Calculated properties

- CaTiF5 [C2/c], neutral missing F atom, site 8f at 0.23 0.02 0.62, F-rich: r2SCAN+U defect formation enthalpy ΔH_f 6.29 eV
- benitoite-type BaSnSi3O9, neutral missing O atom, site 12l at 0.09 0.41 0.11, O-rich: DFT-r2SCAN defect formation enthalpy ΔH_f 5.35 eV
- Sc4TaRh5 [P4/mmm], neutral missing Sc atom, site 2g at 0 0 0.2, Sc-rich: DFT-r2SCAN defect formation enthalpy ΔH_f 2.69 eV
- MgPd5P [P4/mmm], neutral missing P atom, P-rich: DFT-r2SCAN defect formation enthalpy ΔH_f 3.88 eV
- LaPd2Ga [Pnma], neutral missing La atom, La-rich: DFT-r2SCAN defect formation enthalpy ΔH_f 3.49 eV
- Al4SiO8 [C2/m], neutral missing O atom, site 4i at 0.44 0 0.07, O-rich: DFT-r2SCAN defect formation enthalpy ΔH_f 6.61 eV
- HfTi3N4 [Pm-3m], neutral N vacancy, site 1b at 0.5 0.5 0.5, N-rich: DFT-r2SCAN defect formation enthalpy ΔH_f 2.80 eV
- La2PdZn3 [Pmm2], neutral missing La atom, site 1a at 0 0 0, La-rich: DFT-r2SCAN defect formation enthalpy ΔH_f 2.84 eV
- Ba3SnP3 [P21/c], neutral missing Sn atom, Sn-rich: r2SCAN+rVV10 defect formation enthalpy ΔH_f 2.25 eV
- HgCd3Te4 [P-43m], neutral Hg vacancy, Hg-rich: r2SCAN+rVV10 defect formation enthalpy ΔH_f 1.85 eV
- PdIrTeO6 [P-31c], neutral missing Te atom, Te-rich: DFT-r2SCAN defect formation enthalpy ΔH_f 4.46 eV
- FeTaTe3 [P21/m], neutral missing Fe atom, Fe-rich: r2SCAN+rVV10 defect formation enthalpy ΔH_f 0.54 eV
- rock-salt YBi [Fm-3m], neutral Bi vacancy, Bi-rich: r2SCAN+rVV10 defect formation enthalpy ΔH_f 3.37 eV
- Tb2S3 [Pnma], neutral S vacancy, site 4c at 0.27 0.25 0.2, S-rich: DFT-r2SCAN defect formation enthalpy ΔH_f 2.21 eV
- layered perovskite calcium pyroniobate [P21], neutral missing O atom, site 2a at 0.37 0.73 0.11, O-rich: DFT-r2SCAN defect formation enthalpy ΔH_f 5.82 eV
- calcium diazide [Fddd], neutral missing N atom, site 32h at 0.03 0.31 1.0, N-rich: DFT-r2SCAN defect formation enthalpy ΔH_f 0.64 eV